Calculated properties

crystal, symmetry, case, functional, result
Na4Au2PSb, Amm2, -, HSE06, lowest optical phonon at the zone centre (negative if imaginary) 41.57 cm⁻¹
Ba6ZrS8, Fm-3m, -, PBEsol, shear modulus (Hill average) 25.32 GPa; Young's modulus (Hill average) 63.92 GPa; elastic constant C11 94.96 GPa; elastic constant C12 19.75 GPa; elastic constant C44 19.34 GPa; Poisson's ratio (Hill average) 0.262
ordered Sn₀.₁Si₀.₇Ge₀.₂, No. 8, -, PBEsol, longitudinal speed of sound in a polycrystal 6.580 km/s; transverse speed of sound in a polycrystal 3.901 km/s; elastic Debye temperature 460.8 K
Al₄B₂N₄AsP, No. 8, -, r2SCAN, volume 11.4 Å³ per atom
ScRhPt2, P4/mmm, -1% uniaxial strain along [100], r2SCAN, lattice constant c 4.011 Å; density 14.55 g/cm³; mean distance to the nearest neighbour 2.767 Å; shortest distance from Pt to its first shell of neighbours 2.767 Å; longest distance from Pt to its first shell of neighbours 2.811 Å; mean transverse strain 0.345 %
SiSeS, No. 4, -, r2SCAN+D4, energy of mixing from SiS2 and SiSe2 in the P21/c structure 4.945 meV/atom
Hg3Zn2STe4, Cm, -, Stillinger-Weber (force field), lowest optical phonon at the zone centre (negative if imaginary) 41.83 cm⁻¹
Ti₂ZrNi, No. 123, -, r2SCAN, phonon-limited resistivity at 300 K 65.9 μΩ cm